1. TiRuCoAl [F-43m], (110) surface, 10.4 Å film: LDA (remark: doubtful: it includes the strain energy of another functional's geometry) specific surface energy 2.83 J m⁻²